DFT results

compound  space group  functional  calculated bandgap energy [eV]  experiment
GeIBr  Pmn2_1, No. 31  optB88-vdW  1.68  -
Ba2N2Cl  C2/c, No. 15  LDA  0.00  -
Mo3C2  R-3c, No. 167  HSE06  0.00  Mo3C2 (phase not stated): band gap 0 eV (metallic, no gap)
CdTi4SnC2  P-6m2, No. 187  mBEEF  0.00  -
TiTaZn4  P4/mmm, No. 123  HSE06  0.00  -
Ba3ZnN2O  P4/mmm, No. 123  PBEsol  0.33  -
CdBe6S7  R3m, No. 160  HSE06  2.61  -
ordered YInSe2.5S0.5  Cm, No. 8  r²SCAN+D3(BJ)-ATM  0.80  -